Calculated properties

DFT-r2SCAN run on hexagonal SrCuBi in P6₃/mmc finished: width of the middle 80% of the filled Cu d states = 1.38 eV